Calculated properties

rev-vdW-DF2 run on Ba4TlN2 (R-3m) finished: ionisation energy of a free-standing layer = 2.99 eV, vacuum potential step across an isolated monolayer = 0.00 eV, theoretical ΔE_g (free-standing 1L − bulk) = 0.00 eV, areal magnetization of an isolated monolayer = 0 μB per nm², exfoliation energy normalised by in-plane area = 36.6 meV/Å²